Within BEEF-vdW, Mn4PdNi5 (No. 47) is found to have a density of states within about 0.4 eV of the Fermi level of 0.839 states/eV per atom, a spin polarisation near the Fermi level of -25.99 % and a largest spin moment on one atom of 3.591 μB.
Within HSE06, Mo substituting for Hf (next to 6 N) in HfNbCN (No. 156) (25% Mo doping) is found to have a density of states within about 0.4 eV of the Fermi level of 0.310 states/eV per atom.
Sn2Si6C2Ge5P (Cm) (middle pair) was studied in AM05, where its density of states within about 0.4 eV of the Fermi level equals 0.156 states/eV per atom.
A neutral N vacancy (site 2 of 4) in TaNb2N3 (Imm2) (24-atom cell) was studied in optB88-vdW, where its density of states within about 0.4 eV of the Fermi level equals 0.294 states/eV per atom.
Within BEEF-vdW, Ta2PdS6 (No. 12) is found to have a density of states within about 0.4 eV of the Fermi level of 0.118 states/eV per atom.
Within BEEF-vdW, Zr6AgZn (No. 200) is found to have a density of states within about 0.4 eV of the Fermi level of 1.122 states/eV per atom.
Within PBEsol, a neutral H interstitial in Mn3Fe4Co (C2/m) (32-atom cell) is found to have a density of states within about 0.4 eV of the Fermi level of 1.182 states/eV per atom, a spin polarisation near the Fermi level of 33.31 %, a net spin moment of the cell of 54.47 μB and a largest spin moment on one atom of 2.374 μB.
A neutral S vacancy defect (site 3 of 8) in SnZrNb2S8 (No. 156) (48-atom supercell) was studied in r2SCAN+D3(BJ), where its density of states within about 0.4 eV of the Fermi level equals 0.430 states/eV per atom.
Within HSE06, Ti substituting for Zr (site 2 of 2) in SrHfZr2N4 (R3m) (1 in 8) is found to have a density of states within about 0.4 eV of the Fermi level of 0.210 states/eV per atom.
HfZr9Ga6O2 (No. 38) (two dopants in close proximity) was studied in r2SCAN, where its density of states within about 0.4 eV of the Fermi level equals 0.539 states/eV per atom and its interaction energy of the pair (negative for attraction) equals -0.003 eV.
A neutral P vacancy defect (site 1 of 2) in Sc4P3Te (No. 194) (48-atom supercell) was studied in HSE06, where its density of states within about 0.4 eV of the Fermi level equals 0.260 states/eV per atom.
Ta substituting for Nb in NbRu3Si2 (No. 123) (1 of 4 replaced) was studied in r2SCAN+D3(BJ), where its density of states within about 0.4 eV of the Fermi level equals 0.478 states/eV per atom.
Within HLE17, IrNi3B2 (C2/m) is found to have a density of states within about 0.4 eV of the Fermi level of 0.518 states/eV per atom.
Ga2AlP2Sb (No. 69) was studied in HSE06, where its density of states within about 0.4 eV of the Fermi level equals 0.376 states/eV per atom.
VNi (No. 129) was studied in LDA, where its density of states within about 0.4 eV of the Fermi level equals 0.956 states/eV per atom.
A neutral Cu antisite on the Sc site (9-fold site) in Sc2Cu2Si3 (No. 11) (28-atom supercell) was studied in HSE06, where its density of states within about 0.4 eV of the Fermi level equals 0.188 states/eV per atom.
Fe substituting for Co (next to 4 Al and 4 Co) in Co3Al (No. 225) (1 of 24 replaced) was studied in r2SCAN+rVV10, where its density of states within about 0.4 eV of the Fermi level equals 0.754 states/eV per atom, its spin polarisation near the Fermi level equals -57.74 %, its net spin moment of the cell equals 39.56 μB and its largest spin moment on one atom equals 2.573 μB.
Ni substituting for Cu in La4CuZn (P4/mmm) (1 in 4) was studied in r2SCAN-L, where its density of states within about 0.4 eV of the Fermi level equals 1.315 states/eV per atom.
Ti2S3 (No. 163) was studied in BEEF-vdW, where its density of states within about 0.4 eV of the Fermi level equals 0.616 states/eV per atom.
Within WC, a neutral Ga antisite on the Pt site in SrPtGa6 (No. 123) (32-atom supercell) (remark: doubtful) is found to have a density of states within about 0.4 eV of the Fermi level of 0.263 states/eV per atom.
A neutral Ta vacancy (site 4 of 5) in Ta14WMo (P4/mmm) (32-atom cell) was studied in r2SCAN+SOC, where its density of states within about 0.4 eV of the Fermi level equals 1.127 states/eV per atom.
Within PBEsol, V3CrRh20 (No. 42) is found to have a density of states within about 0.4 eV of the Fermi level of 1.119 states/eV per atom, a highest zone-centre vibration of the computed cell of 271.9 cm⁻¹ and an energy of mixing from CrRh5 and VRh5 in the P-62m structure of -1.645 meV/atom.
Within optB88-vdW, a neutral Zn-on-Ta antisite in Ta2MoZn (P4/mmm) (32-atom cell) is found to have a density of states within about 0.4 eV of the Fermi level of 0.605 states/eV per atom.
Within r2SCAN, ThCo2P2 (No. 129) is found to have a density of states within about 0.4 eV of the Fermi level of 0.350 states/eV per atom, a spin polarisation near the Fermi level of 5.82 % and a largest spin moment on one atom of 0.924 μB.